## antiperovskite Sr3GeO [Pnma, no. 62]
G₀W₀@r²SCAN results
calculated Eg (G0W0): 0.99 eV

## Ba1 Mg2 Sb2 [P-3m1, no. 164]
G₀W₀@r²SCAN results
calculated Eg (G0W0): 1.72 eV

## β-distrontium silicate [P21/c, no. 14]
G₀W₀@r²SCAN results
calculated Eg (G0W0): 7.59 eV

## Al1 B6 O18 Sr6 Y1 [R-3, no. 148]
G₀W₀@r²SCAN results
calculated Eg (G0W0): 7.98 eV